a mean-field microkinetic model on r²SCAN+rVV10//rev-vdW-DF2 (worse than guessing on published processes) run on two-step thermal ALD of Ru on Ru(10-15) with a Ru(ethylbenzene)(1,3-CHD) half-cycle followed by the CH3OH half-cycle, doses: 10 Pa for 2 s then 100 Pa for 10 s, with 5 s purges, PhEt: ethylbenzene, chd: 1,3-cyclohexadiene (remark: this model missed its lab check; every site acts as a step edge in the model; the precursor already loosens a ligand as it lands; the model has no sink for the precursor's carbon, so any that stays limits growth; no growth of Ru, with solid C favoured; that may be false, as this functional puts deposition too far uphill) finished: net Ru growth per cycle (200 °C) = 0.00 atoms/nm², net Ru growth per cycle (300 °C) = 0.00 atoms/nm², net Ru growth per cycle (400 °C) = 0.00 atoms/nm²